Simulation summary

1. Al2W2O7 [C2/m, monoclinic], pressure: 2.5 GPa: DFT (r2SCAN) volume 10.9 Å³/atom
2. Fe3TlGe2 [P6/mmm]: DFT (r2SCAN) (remark: not the ground state) density of states within about 0.2 eV of the Fermi level 0.506 states/eV per atom, spin polarisation near the Fermi level -29.46 %, largest spin moment on one atom 2.346 μB
3. C20H16Br2 [P-1], +1.5% biaxial strain in the (001) plane, other dimensions held: rVV10 energy relative to the unstrained cell 0.375 meV/atom, mean in-plane stress, positive in tension 0.359 GPa
4. ScZrCoSi2 [C2/m, monoclinic]: hybrid DFT (HSE06) (remark: doubtful: it includes the strain energy of another functional's geometry) formation energy -0.84 eV/atom
5. FeNi2B [Pnma, orthorhombic], (001) in-plane biaxial strain of +0.5%: TM magnetic moment 0.72 μB/atom
6. ZrPd5Ga [P4/mmm, tetragonal]: DFT (r2SCAN) density of states within about 0.2 eV of the Fermi level 0.164 states/eV per atom, shear modulus (Hill average) 69.21 GPa, Young's modulus (Hill average) 182.4 GPa, elastic constant C11 239.4 GPa, elastic constant C12 133.4 GPa, elastic constant C13 129.7 GPa
7. LaMn2Ge2N [Cmmm, orthorhombic]: PET-OMat-S (machine-learned potential) volume 15.9 Å³/atom
8. La2Pd4Al3Si [P-4m2], +2.4% biaxial strain in the (100) plane: optB88-vdW density of states within about 0.2 eV of the Fermi level 0.640 states/eV per atom
9. NaIn3As2Se2 [P-4m2, tetragonal], same cell size and shape as CuIn3As2Se2: SG4 electron effective mass 0.07 m_e
10. Ni3Au2CuSn2 [Pm, monoclinic], uniaxially strained by -1.2% along [100]: hybrid DFT (HSE06) calculated band gap 0.00 eV
11. CrRhNi2 [F222, orthorhombic], +2.4% biaxial (001) strain at constant perpendicular cell length: DFT (r2SCAN) reflectance at 589 nm 64.42 %, refractive index at 589 nm 2.714, extinction coefficient at 589 nm 4.089, refractive index at 193 nm 0.813, extinction coefficient at 193 nm 2.031
12. MnPd4CuGa2 [P4/mmm, tetragonal], pressure: 1.5 GPa: PET-OMat-S (machine-learned potential) volume 14.3 Å³/atom